At the r2SCAN+rVV10 level, a neutral Te atom on Si's site in clean Si(001)-2×1 (2.36 nm² cell) (remark: this method missed its lab check; a structure isn't fully relaxed; its electronic state is in doubt; may include the trapping of the dopant's carrier) shows a ΔE(9→3) between dimer rows, negative when favorable of -0.75 eV and an E_seg, 9th → 4th layer, between dimer rows (negative if favorable) of -0.69 eV.
According to HSE06-D3(BJ)//r2SCAN+rVV10, a neutral In atom on Si's site in clean Si(001)-2×1 whose outermost atomic layer is As (2.36 nm² supercell) (remark: r2SCAN+rVV10 missed its lab check; its electronic state is in doubt) has a ΔE(9→3) between dimer rows, negative when favorable of -0.54 eV and an E_seg, 9th → 4th layer, between dimer rows (negative if favorable) of -0.30 eV.
At the RPBE//r2SCAN+rVV10 level, a neutral As atom on C's site in H-terminated C(001)-2×1 diamond (1.01 nm² supercell) (remark: r2SCAN+rVV10 missed its lab check; a carrier lies partly on the slab's underside; its electronic state is in doubt; may include the trapping of the dopant's carrier) shows a ΔE(9→3) between dimer rows, negative when favorable of -2.13 eV, an energy change on moving the atom from the ninth to the third layer, beneath a dimer row of 0.19 eV, an E_seg, 9th → 4th layer, between dimer rows (negative if favorable) of -1.25 eV, an E_seg(9→4), site below a dimer row, negative = favourable of 0.66 eV and a segregation energy from layer 9 to layer 6, negative if favorable of -0.05 eV.